Task: estimate the PBEsol result for Cu5 cluster on Rh(111) (lowest heaped or upright form).
Answer: shortest Cu-Cu bond length in the cluster 2.39 Å, nearest-neighbor distance to a surface Rh atom 2.45 Å, net Bader charge of the cluster 0.46 e, net spin magnetization of the cluster by Hirshfeld partitioning 0.0 μ_B and adhesion energy from a single-point free-cluster reference at the supported geometry (positive if bound) 9.08 eV

Q: What does r2SCAN+rVV10 give for Cu3 cluster on Ir(111) (lowest flat-lying form)?
A: The shortest Cu-Cu bond length in the cluster is 2.52 Å, the nearest-neighbor distance to a surface Ir atom is 2.50 Å, the net Bader charge of the cluster is 0.61 e, the net spin magnetization of the cluster by Hirshfeld partitioning is 0.0 μ_B and the adhesion energy from a single-point free-cluster reference at the supported geometry (positive if bound) is 7.99 eV.

Task: estimate the r2SCAN+rVV10 result for 6-atom Cu nanocluster on bare Si-Co-Si-terminated CoSi2(111) (lowest heaped or upright form).
Answer: shortest Cu-Cu bond length in the cluster 2.36 Å, nearest-neighbor distance to a surface Si atom 2.36 Å, net Bader charge of the cluster 0.12 e, net spin magnetization of the cluster by Hirshfeld partitioning 0.0 μ_B and adhesion energy from a single-point free-cluster reference at the supported geometry (positive if bound) 14.45 eV

Q: What does r2SCAN+rVV10 give for copper cluster (n = 3) on a bare NiAl(110) substrate (lowest heaped or upright form)?
A: The shortest Cu-Cu bond length in the cluster is 2.31 Å, the nearest-neighbor distance to a surface Ni atom is 2.36 Å, the net Bader charge of the cluster is -0.48 e, the net spin magnetization of the cluster by Hirshfeld partitioning is 0.0 μ_B and the adhesion energy from a single-point free-cluster reference at the supported geometry (positive if bound) is 5.66 eV.

Q: What does r2SCAN+rVV10 give for Cu_6 on Ge(100)-(2×1) fully terminated by H at one H per dimer atom (lowest heaped or upright form)?
A: The shortest Cu-Cu bond length in the cluster is 2.31 Å, the nearest-neighbor distance to a surface H atom is 1.61 Å, the net Bader charge of the cluster is 0.33 e, the net spin magnetization of the cluster by Hirshfeld partitioning is 0.0 μ_B and the adhesion energy from a single-point free-cluster reference at the supported geometry (positive if bound) is 5.18 eV.

Task: estimate the r2SCAN+rVV10 result for a 4-atom Cu cluster on Ru(0001), with a full layer of H in fcc hollows (lowest flat-lying form).
Answer: shortest Cu-Cu bond length in the cluster 2.43 Å, nearest-neighbor distance to a surface H atom 1.88 Å, net Bader charge of the cluster 0.81 e, net spin magnetization of the cluster by Hirshfeld partitioning 0.0 μ_B and adhesion energy from a single-point free-cluster reference at the supported geometry (positive if bound) 6.42 eV

Q: What does r2SCAN+rVV10 give for a 5-atom Cu cluster on Cu(111) (lowest flat-lying form)?
A: The shortest Cu-Cu bond length in the cluster is 2.44 Å, the nearest-neighbor distance to a surface Cu atom is 2.38 Å, the net Bader charge of the cluster is 0.04 e, the net spin magnetization of the cluster by Hirshfeld partitioning is 0.0 μ_B and the adhesion energy from a single-point free-cluster reference at the supported geometry (positive if bound) is 8.78 eV.

Task: estimate the r2SCAN+rVV10 result for copper cluster (n = 3) on a bare InP(110) substrate (lowest heaped or upright form) (remark: an atom lies within the surface).
Answer: shortest Cu-Cu bond length in the cluster 2.34 Å, nearest-neighbor distance to a surface P atom 2.21 Å, net Bader charge of the cluster 0.28 e, net spin magnetization of the cluster by Hirshfeld partitioning 0.3 μ_B and adhesion energy from a single-point free-cluster reference at the supported geometry (positive if bound) 6.60 eV

Q: What does r2SCAN+rVV10 give for the Cu_4 cluster on a 1T-HfS2 monolayer (lowest flat-lying form) (remark: the flat form isn't level)?
A: The shortest Cu-Cu bond length in the cluster is 2.32 Å, the nearest-neighbor distance to a surface S atom is 2.19 Å, the net Bader charge of the cluster is 1.00 e, the net spin magnetization of the cluster by Hirshfeld partitioning is 0.0 μ_B and the adhesion energy from a single-point free-cluster reference at the supported geometry (positive if bound) is 3.94 eV.

Task: estimate the r2SCAN+rVV10 result for a 3-atom copper cluster adsorbed on the α-cristobalite SiO2(101) surface bearing 2.4 trimethylsiloxy and 2.4 OH groups per nm² (lowest heaped or upright form) (remark: may include a change of the surface itself; an atom lies within the surface).
Answer: shortest Cu-Cu bond length in the cluster 2.26 Å, nearest-neighbor distance to a surface H atom 1.92 Å, net Bader charge of the cluster 0.10 e, net spin magnetization of the cluster by Hirshfeld partitioning 0.7 μ_B and adhesion energy from a single-point free-cluster reference at the supported geometry (positive if bound) 1.87 eV

Q: What does r2SCAN+rVV10 give for Cu_3 on Si(100)-(2×1) fully terminated by F at one F per dimer atom (lowest form found, including any reaction with the surface) (remark: an atom lies within the surface; it reacts with the surface, and a lower structure may well be missing)?
A: The shortest Cu-Cu bond length in the cluster is 2.33 Å, the nearest-neighbor distance to a surface F atom is 2.12 Å, the net spin magnetization of the cluster by Hirshfeld partitioning is 0.3 μ_B and the adhesion energy from a single-point free-cluster reference at the supported geometry (positive if bound) is 5.13 eV.

Q: What does r2SCAN+rVV10 give for Cu_6 on monolayer h-BN (lowest heaped or upright form)?
A: The shortest Cu-Cu bond length in the cluster is 2.29 Å, the nearest-neighbor distance to a surface N atom is 2.03 Å, the net Bader charge of the cluster is 0.04 e, the net spin magnetization of the cluster by Hirshfeld partitioning is 0.0 μ_B and the adhesion energy from a single-point free-cluster reference at the supported geometry (positive if bound) is 1.44 eV.

Task: estimate the r2SCAN+rVV10 result for Cu6 cluster on Ag(111) (lowest heaped or upright form).
Answer: shortest Cu-Cu bond length in the cluster 2.36 Å, nearest-neighbor distance to a surface Ag atom 2.51 Å, net Bader charge of the cluster 0.17 e, net spin magnetization of the cluster by Hirshfeld partitioning 0.0 μ_B and adhesion energy from a single-point free-cluster reference at the supported geometry (positive if bound) 7.30 eV

Q: What does r2SCAN+rVV10 give for ZnO(10-10)-supported Cu_2 (clean surface, wurtzite phase) (lowest flat-lying form)?
A: The shortest Cu-Cu bond length in the cluster is 2.29 Å, the nearest-neighbor distance to a surface O atom is 1.91 Å, the net Bader charge of the cluster is 0.30 e, the net spin magnetization of the cluster by Hirshfeld partitioning is 0.0 μ_B and the adhesion energy from a single-point free-cluster reference at the supported geometry (positive if bound) is 3.13 eV.

Task: estimate the PBEsol result for a 6-atom Cu cluster on θ-TaN(0001) with a full layer of NH in the sites of the next N (lowest flat-lying form) (remark: a lower flat form between the capping groups may have been missed; an idealized termination).
Answer: shortest Cu-Cu bond length in the cluster 2.31 Å, nearest-neighbor distance to a surface H atom 2.24 Å, net Bader charge of the cluster 0.02 e, net spin magnetization of the cluster by Hirshfeld partitioning 0.0 μ_B and adhesion energy from a single-point free-cluster reference at the supported geometry (positive if bound) 0.89 eV

Q: What does r2SCAN+rVV10 give for copper cluster (n = 5) on a bare ZrN(100) substrate (lowest heaped or upright form)?
A: The shortest Cu-Cu bond length in the cluster is 2.32 Å, the nearest-neighbor distance to a surface N atom is 1.99 Å, the net Bader charge of the cluster is -0.91 e, the net spin magnetization of the cluster by Hirshfeld partitioning is 0.0 μ_B and the adhesion energy from a single-point free-cluster reference at the supported geometry (positive if bound) is 7.89 eV.

Task: estimate the r2SCAN+rVV10 result for copper cluster (n = 5) on a monolayer MoTe2 support (lowest heaped or upright form).
Answer: shortest Cu-Cu bond length in the cluster 2.37 Å, nearest-neighbor distance to a surface Te atom 2.63 Å, net Bader charge of the cluster 0.24 e, net spin magnetization of the cluster by Hirshfeld partitioning 0.5 μ_B and adhesion energy from a single-point free-cluster reference at the supported geometry (positive if bound) 3.48 eV

Q: What does r2SCAN+rVV10 give for copper cluster (n = 3) on a bare MgO(100) substrate (lowest heaped or upright form)?
A: The shortest Cu-Cu bond length in the cluster is 2.25 Å, the nearest-neighbor distance to a surface O atom is 1.95 Å, the net Bader charge of the cluster is -0.25 e, the net spin magnetization of the cluster by Hirshfeld partitioning is 0.7 μ_B and the adhesion energy from a single-point free-cluster reference at the supported geometry (positive if bound) is 2.61 eV.

Task: estimate the r2SCAN+rVV10 result for Cu3 cluster on Ta(110) (lowest flat-lying form).
Answer: shortest Cu-Cu bond length in the cluster 2.60 Å, nearest-neighbor distance to a surface Ta atom 2.55 Å, net Bader charge of the cluster -1.27 e, net spin magnetization of the cluster by Hirshfeld partitioning 0.0 μ_B and adhesion energy from a single-point free-cluster reference at the supported geometry (positive if bound) 9.61 eV

Task: estimate the r2SCAN+rVV10 result for a 6-atom Cu cluster on W(110) (lowest heaped or upright form).
Answer: shortest Cu-Cu bond length in the cluster 2.32 Å, nearest-neighbor distance to a surface W atom 2.46 Å, net Bader charge of the cluster -1.02 e, net spin magnetization of the cluster by Hirshfeld partitioning 0.0 μ_B and adhesion energy from a single-point free-cluster reference at the supported geometry (positive if bound) 13.15 eV

Q: What does PBEsol give for copper cluster (n = 3) on a bare RuO2(110) substrate (lowest flat-lying form) (remark: the slab's magnetism may be an artefact)?
A: The shortest Cu-Cu bond length in the cluster is 2.33 Å, the nearest-neighbor distance to a surface O atom is 1.89 Å, the net Bader charge of the cluster is 1.09 e, the net spin magnetization of the cluster by Hirshfeld partitioning is 0.0 μ_B and the adhesion energy from a single-point free-cluster reference at the supported geometry (positive if bound) is 5.57 eV.

Task: estimate the r2SCAN+rVV10 result for copper cluster (n = 4) on a monolayer WSe2 support (lowest flat-lying form).
Answer: shortest Cu-Cu bond length in the cluster 2.26 Å, nearest-neighbor distance to a surface Se atom 2.36 Å, net Bader charge of the cluster 0.31 e, net spin magnetization of the cluster by Hirshfeld partitioning 0.0 μ_B and adhesion energy from a single-point free-cluster reference at the supported geometry (positive if bound) 2.17 eV

Task: estimate the r2SCAN+rVV10 result for copper cluster (n = 2) on a bare GaAs(110) substrate (lowest heaped or upright form) (remark: an atom lies within the surface).
Answer: shortest Cu-Cu bond length in the cluster 2.72 Å, nearest-neighbor distance to a surface As atom 2.38 Å, net Bader charge of the cluster 0.37 e, net spin magnetization of the cluster by Hirshfeld partitioning 0.0 μ_B and adhesion energy from a single-point free-cluster reference at the supported geometry (positive if bound) 3.63 eV

Task: estimate the r2SCAN+rVV10 result for Cu5 cluster on Al(111) (lowest heaped or upright form).
Answer: shortest Cu-Cu bond length in the cluster 2.38 Å, nearest-neighbor distance to a surface Al atom 2.38 Å, net spin magnetization of the cluster by Hirshfeld partitioning 0.0 μ_B and adhesion energy from a single-point free-cluster reference at the supported geometry (positive if bound) 8.61 eV